Computed values

At the one-shot HSE06 on r²SCAN+rVV10 orbitals and geometries level, a cubic AlN (100) slab model (rock salt, Fm-3m, 9 cation layers, no substrate) (adsorbate-free) (remark: this method missed its lab check; the k-mesh can miss a band edge) shows an ionisation energy (from the bulk band edge, mean of both faces) of 5.41 eV. At the B3LYP-D4/C-PCM level, the second transition state in the aqueous cleavage of the Si-N bond of Si(NH2)2F-NHSiH3 (a cluster model of silicon nitride) by F⁻ (3 further explicit waters, etchant at 1 mol/L, associative path; at this point: 2 H transfers) shows a Si-N distance (bond to the leaving group) of 1.747 Å and a magnitude of the imaginary frequency of 906 cm-1. According to ωB97M-V//ωB97X-D3(BJ), gaseous Co(MeCp)(CO) (name: carbonyl(methylcyclopentadienyl)cobalt) has a vertical ionization energy of 7.34 eV. According to HSE, wurtzite-type Al0.75Sc0.25N with gadolinium substituted on 16.7% of the cation sites (σ = 0, single SQS configuration, Al28Sc12Gd8N48) (remark: the same calculation in r2SCAN+rVV10 missed its lab check) has an optical permittivity perpendicular to c of 5.06 and an optical permittivity along c of 5.23. According to scalar-relativistic r²SCAN, an isolated pair of neutral Cl and Ta atoms (lowest electronic state found, the interaction energy over the bare nuclei's repulsion) (remark: not checked against measurements) has a screening function (0.7 Å apart) of 0.0213, a screening function (0.8 Å apart) of 0.0149 and a screening function (0.9 Å apart) of 0.0104. At the rev-vdW-DF2 level, solid-phase SbF3 (molecular crystal, space group Ama2, 2 formula units per primitive cell) (remark: the crystal's bond lengths may be wrong, to judge by measurements) shows a mean Sb-F bond length of 2.010 Å, a shortest intermolecular Sb-F contact of 2.47 Å, a shortest intermolecular Sb-Sb contact of 4.36 Å and a shortest intermolecular F-F contact of 2.73 Å. According to DD-RSH-CAM, Pd on Ge's site in diamond-cubic Ge (space group Fd-3m) (remark: an unsure finite-size correction; spin-orbit coupling matters here, and is left out; less sure for a partly filled d or f shell; a charge may not be stable; this method missed its lab check) has a transition level above valence band (-1/-2) of 0.71 eV and a transition level below conduction band (-1/-2) of 0.00 eV. At the r²SCAN+rVV10 level, a shorted MIM structure with silicon-terminated CoSi2(001) plates and a (100)-oriented P42/nmc ZrO2 dielectric (8 cation planes thick, clamped to the polar phase's lattice, pseudocubic indices, fourfold axis in the plane along the polar phase's long axis, fluorite-type CoSi2 strained to fit the film, abrupt single-domain model) (remark: not checked against measurements; the film's middle turned polar) shows an out-of-plane zero-field polarization of the structure in the film's middle (counted from cubic fluorite) of 0.0 μC/cm², an electric displacement field in the film's middle of 0.0 μC/cm² and an out-of-plane strain in the film's middle (relative to the bulk at the same in-plane lattice) of -0.1 %. At the B3LYP-D4/C-PCM with no outer waters level, [Al(HP2O7)(OH)(H2O)3]⁻ dissolved in water (octahedral, singlet, ligand bound by 2 phosphoryl O, protonated at phosphoryl O; ligand, in any protonation state: pyrophosphate) shows a shortest bond length from Al to the ligand's phosphoryl O of 1.853 Å, a longest bond length from Al to the ligand's phosphoryl O of 1.892 Å, a bond length from Al to hydroxide of 1.831 Å, a shortest bond length from Al to water of 1.968 Å and a longest bond length from Al to water of 1.977 Å. At the ωB97M-V//ωB97X-D3(BJ) level, the gas-phase dissociative ionization e⁻ + CuH(acac) → CuH + acac⁺ (rearranged) + 2 e⁻ (acac: acetylacetonato) (remark: not checked against measurements) shows a thermochemical threshold energy at 0 K of 10.80 eV. According to HSE, a Li-on-Ge substitution in alpha-germanium(II) selenide (space group Pnma) (remark: not checked against measurements) has a highest stable charge of 0.00 e and a lowest stable charge of -1 e. At the ωB97M-V//r²SCAN+rVV10 level, the reaction Sn(hfac)2* + 2 F* → Sn vacancy + SnF2(hfac)2(g) at a top Sn atom (originally bonded to 6 F) on SnF4(001) (1.65 nm² cell) (remark: not checked against measurements) shows a desorption energy of the etch product of 3.22 eV.